At the r2SCAN+rVV10 level, orthorhombic Sr3TeS2 (No. 71) shows a V/N of 30.5 Å³ per atom. According to r2SCAN, hexagonal HfRuC (No. 189) has an average Bader volume of Hf of 11.4 Å3, an average Bader volume of Ru of 14.8 Å3 and an average Bader volume of C of 10.9 Å3.